First-principles data

Compound, Space group, Case, Theory, Remark, Result
L12 VPd3, -, "+1% biaxial strain in the (001) plane, other dimensions held", MACE-MPA-0 (machine-learned potential), -, "energy relative to the unstrained cell 3.546 meV/atom; mean in-plane stress, positive in tension 3.682 GPa"
Co5Ni, #65, -0.8% uniaxial strain along [100], EAM (force field), -, "energy relative to the unstrained cell 0.339 meV/atom; uniaxial stress, positive in tension -0.647 GPa"
Ge2Si2C, Imm2, -3.6% biaxial strain in the (100) plane, PET-OMat-S (machine-learned potential), -, "energy relative to the unstrained cell 28.62 meV/atom; mean in-plane stress, positive in tension -7.442 GPa"
CePt2Zn3, #191, -3% biaxial strain in the (0001) plane, r2SCAN, doubtful, "energy relative to the unstrained cell 18.01 meV/atom; mean in-plane stress, positive in tension -5.742 GPa"
BaCuSb, #194, +1.5% biaxial strain in the (10-10) plane, MS1, -, "energy relative to the unstrained cell 2.850 meV/atom; mean in-plane stress, positive in tension 1.301 GPa"
orthorhombic LaLuO3, -, "-3.6% biaxial strain in the (100) plane, other dimensions held", SevenNet-0 (machine-learned potential), -, "energy relative to the unstrained cell 39.49 meV/atom; mean in-plane stress, positive in tension -12.77 GPa"
CrAu5, C2/m, +2% uniaxial strain along [001], PET-OMat-S (machine-learned potential), -, "energy relative to the unstrained cell 1.471 meV/atom; uniaxial stress, positive in tension 1.375 GPa"
NbAs, #109, +1.12% shear strain between [001] and [110], r2SCAN, -, energy relative to the unstrained cell 0.561 meV/atom; shear stress 0.911 GPa
Hf3IrPdIn3, #174, +1% biaxial strain in the (11-20) plane, PBEsol, doubtful, energy relative to the unstrained cell 2.429 meV/atom
Pd5AuIn4, P4/mmm, "+3% biaxial strain in the (100) plane, other dimensions held", MACE-MPA-0 (machine-learned potential), -, "energy relative to the unstrained cell 20.35 meV/atom; mean in-plane stress, positive in tension 5.688 GPa"
InAl4N2P3, #160, +1% biaxial strain in the (0001) plane, PBEsol, -, "energy relative to the unstrained cell 2.116 meV/atom; mean in-plane stress, positive in tension 1.991 GPa"
C14H12N2O4, P-1, +1.6% biaxial strain in the (001) plane, PET-OMAD-S+D3(BJ) (machine-learned potential), -, "energy relative to the unstrained cell 0.191 meV/atom; mean in-plane stress, positive in tension 0.168 GPa"
WCo7, Fm-3m, "+2% biaxial strain in the (001) plane, other dimensions held", LDA, -, "energy relative to the unstrained cell 14.30 meV/atom; mean in-plane stress, positive in tension 10.65 GPa"
ordered GaP0.5As0.5, #8, +3% biaxial strain in the (010) plane, r2SCAN, -, "energy relative to the unstrained cell 20.55 meV/atom; mean in-plane stress, positive in tension 4.902 GPa"
ScICl, #1, -0.75% biaxial strain in the (001) plane, r²SCAN+D3(BJ), -, "energy relative to the unstrained cell 0.995 meV/atom; mean in-plane stress, positive in tension -0.583 GPa"
ordered Co3Al0.5Ga0.5, #123, +0.75% biaxial strain in the (110) plane, CHGNet 0.3.0 (machine-learned potential), doubtful: it relaxed to a cell whose proportions differ from the given one's by over 8%, "energy relative to the unstrained cell 1.004 meV/atom; mean in-plane stress, positive in tension 1.884 GPa"
famatinite-type In0.75Ga0.25As, -, -3% uniaxial strain along [001], BEEF-vdW, -, "energy relative to the unstrained cell 3.668 meV/atom; uniaxial stress, positive in tension -1.331 GPa"
V2MoAl, P42/mmc, -0.5% uniaxial strain along [110], MACE-MPA-0 (machine-learned potential), -, "energy relative to the unstrained cell 0.193 meV/atom; uniaxial stress, positive in tension -0.832 GPa"
Zn6Hg2S6TeSe, #44, +0.8% biaxial strain in the (001) plane, PET-OMat-S (machine-learned potential), -, "energy relative to the unstrained cell 0.638 meV/atom; mean in-plane stress, positive in tension 0.545 GPa"
CdSnSeTe, -, "2D slab, +1% biaxial strain in its plane", LDA, -, "energy relative to the unstrained cell 0.657 meV/atom; mean in-plane stress, positive in tension 0.396 N/m"
SnGe11, #21, "-1.5% biaxial strain in the (010) plane, other dimensions held", r2SCAN, -, "energy relative to the unstrained cell 6.073 meV/atom; mean in-plane stress, positive in tension -2.686 GPa"
α-WCl6, -, +2.25% shear strain between [1-100] and [11-20], MACE-MPA-0+D3(BJ) (machine-learned potential), -, energy relative to the unstrained cell 0.428 meV/atom; shear stress 0.221 GPa
UAsTe, #129, +1.5% biaxial strain in the (001) plane, MACE-MPA-0 (machine-learned potential), -, "energy relative to the unstrained cell 4.051 meV/atom; mean in-plane stress, positive in tension 1.726 GPa"
ordered Sn0.4Ge0.3Si0.3, #44, -3% biaxial strain in the (001) plane, PET-OMat-S (machine-learned potential), -, "energy relative to the unstrained cell 13.56 meV/atom; mean in-plane stress, positive in tension -2.693 GPa"